Computed values

In₂Zn₃Se₆ (space group R3), +1.5% strain applied along the [112̄0] axis by GGA-PBEsol -> average electron effective mass 0.09 mₑ